Calculated properties

| crystal | space group | case | method | remark | result |
|---|---|---|---|---|---|
| monoclinic SnSi10C | Pm | neutral vacant Si site (Va_Si) (site 7 of 10), 48-atom host supercell, chemical potentials taken from the elemental phases | r²SCAN | - | defect formation energy 3.73 eV |
| orthorhombic WMoGeSi3 | Cmcm | (010) facet, 7.9 Å thick layer | HISS | - | electronic density of states near the Fermi level (within about 0.2 eV) 0.201 states/eV per atom |
| rhombohedral Y3ZrO | R-3m | Ti at the Zr position (Ti_Zr), 1 in every 7 substituted | r²SCAN+D3(BJ)-ATM | doubtful: it includes the strain energy of another functional's geometry | ΔE_sub -0.45 eV |
| tetragonal TaTi9Rh6 | P4/mmm | pair in the middle configuration | r²SCAN | - | electronic density of states near the Fermi level (within about 0.4 eV) 0.831 states/eV per atom; binding energy Eb of the defect pair (negative for attraction) 0.043 eV |